Within r2SCAN, decohesion at a (100) layer of interstitial helium atoms in Cu (#225) (3.92 He atoms/nm² (1 per 4 primitive surface cells), charge-neutral supercell, cleaved between atomic layers 1.79 Å apart, He on the relaxed cleavage surface) is found to have a workfunction (of the face with He) of 4.5 eV.

Within r2SCAN, cleavage through a sheet of Sn on Ru sites in the (0001) plane of Ru (P63/mmc) (3.95 Sn per nm² or 1 per 4 primitive cells of the plane, neutral cell, cut between atomic planes 2.13 Å apart, with Sn on the relaxed surface after cleaving) (remark: r2SCAN probably overstates the clean faces' magnetism) is found to have a workfunction (of the face with Sn) of 4.6 eV.

Cleavage fracture on a (111) plane decorated with Mn_Rh substitutional defects in Rh (#225) (4.0 Mn atoms/nm² (1 per 4 primitive surface cells), charge-neutral supercell, cleaved between atomic layers 2.19 Å apart, Mn on the relaxed cleavage surface) was studied in r2SCAN (remark: r2SCAN probably overstates the clean faces' magnetism), where its workfunction (of the face with Mn) equals 4.9 eV.

Within r2SCAN, the (100) surface of Ir-Ta compound Ir3Ta (#221) (L1₂, asymmetric 15.6 Å slab, p(1×1) relaxed cell, cleavage between layers spaced 1.95 Å, mixed Ir/Ta termination on one face and pure Ir on the other) is found to have a workfunction (on the side cut with Ir and Ta outermost) of 5.1 eV and a workfunction (on the side cut with Ir outermost) of 5.0 eV.